DFT results

Within HSE06+SOC, an In0.25Ga0.75As0.8125P0.1875/AlAs heterostructure, strained to GaAs (001) is found to have an Ec(second layer) - Ec(first layer) of 0.243 eV, an Ev(first layer) - Ev(second layer) of 0.563 eV, a calculated bandgap of the first layer of 1.17 eV and a calculated bandgap of the second layer of 1.97 eV.
an In0.5625Ga0.4375As0.9375P0.0625/In0.3125Al0.6875As0.9375P0.0625 heterostructure, strained to InP (001) was studied in HSE06+SOC, where its Ec(second layer) - Ec(first layer) equals 0.804 eV, its Ev(first layer) - Ev(second layer) equals 0.268 eV, its calculated bandgap of the first layer equals 0.659 eV and its calculated bandgap of the second layer equals 1.73 eV.
Within HSE06+SOC, an InGaAs (In fraction 0.875)/In0.3125Al0.1875Ga0.5Sb heterostructure, strained to In0.875Al0.125As (001) is found to have an Ec(second layer) - Ec(first layer) of 1.05 eV, an Ev(first layer) - Ev(second layer) of -0.679 eV, a calculated bandgap of the first layer of 0.338 eV and a calculated bandgap of the second layer of 0.708 eV.
Within HSE06+SOC, an InGaAs (In fraction 0.5)/Al0.3125Ga0.6875As0.9375Sb0.0625 heterostructure, strained to AlAs (001) is found to have an Ec(second layer) - Ec(first layer) of 0.558 eV, an Ev(first layer) - Ev(second layer) of 0.222 eV, a calculated bandgap of the first layer of 0.767 eV and a calculated bandgap of the second layer of 1.55 eV.
Within HSE06+SOC, In0.9375Ga0.0625As/In0.375Al0.375Ga0.25As0.5Sb0.5 on In0.625Al0.375As(001) is found to have an Ec(second layer) - Ec(first layer) of 0.851 eV, an Ev(first layer) - Ev(second layer) of -0.225 eV, a calculated bandgap of the first layer of 0.341 eV and a calculated bandgap of the second layer of 0.967 eV.
Within a dielectric-dependent hybrid+SOC, a NaTa0.5Sb0.5O3/PbTiO3 heterostructure, strained to CaZr0.5Ge0.5O3 (001) (remark: this method failed a lab check: barrier for electrons) is found to have an Ec(second layer) - Ec(first layer) of -1.19 eV.
a SiGe (Ge fraction 0.1875)/SiGe (Ge fraction 0.3125) heterostructure, strained to Si (001) was studied in HSE06+SOC, where its Ec(second layer) - Ec(first layer) equals 0.0450 eV, its Ev(first layer) - Ev(second layer) equals -0.130 eV, its calculated bandgap of the first layer equals 0.980 eV and its calculated bandgap of the second layer equals 0.896 eV.
a GaAsSb (Sb fraction 0.4375)/InAlAs (In fraction 0.0625) heterostructure, strained to GaAs (001) was studied in HSE06+SOC, where its Ec(second layer) - Ec(first layer) equals -0.0597 eV, its Ev(first layer) - Ev(second layer) equals 1.12 eV, its calculated bandgap of the first layer equals 0.866 eV and its calculated bandgap of the second layer equals 1.92 eV.
Within HSE06+SOC, ZnSe/MgS on GaAs(001) is found to have an Ec(second layer) - Ec(first layer) of 0.582 eV, an Ev(first layer) - Ev(second layer) of 1.63 eV, a calculated bandgap of the first layer of 2.32 eV and a calculated bandgap of the second layer of 4.53 eV.
Within HSE06+SOC, In0.5Ga0.5As/In0.125Al0.75Ga0.125As0.625Sb0.375 on InP(001) is found to have an Ec(second layer) - Ec(first layer) of 0.884 eV, an Ev(first layer) - Ev(second layer) of -0.00927 eV, a calculated bandgap of the first layer of 0.652 eV and a calculated bandgap of the second layer of 1.53 eV.
β-Al0.5In0.25Ga1.25O3/β-Al1.5Ga0.5O3 on β-Al1.5In0.25Ga0.25O3(−201) was studied in a dielectric-dependent hybrid+SOC, where its Ec(second layer) - Ec(first layer) equals 0.991 eV, its calculated bandgap of the first layer equals 5.25 eV and its calculated bandgap of the second layer equals 6.84 eV.
an InGaAs (In fraction 0.875)/In0.3125Al0.6875As0.5Sb0.5 heterostructure, strained to In0.375Al0.625As (001) was studied in HSE06+SOC, where its Ec(second layer) - Ec(first layer) equals 1.07 eV, its calculated bandgap of the first layer equals 0.376 eV and its calculated bandgap of the second layer equals 1.22 eV.